Calculated properties

Crystal, Case, Method, Remark, Result
bare (100) face of MgO, "C atom (bonded to 2 O, and to O of the surface) of intact adsorbed CO2, coverage 0.71 per nm²", r²SCAN on r²SCAN+rVV10 geometries, -, Bader effective charge of carbon in the ground state 2.17 e
electron-impact ion-pair formation from gas-phase Ir(SiH₃)(CO)₂ producing Ir(CO)₂⁻ and SiH₃⁺, -, r²SCAN-D4//ωB97X-D3(BJ), not checked against measurements, thermochemical threshold Eth(0 K) 8.95 eV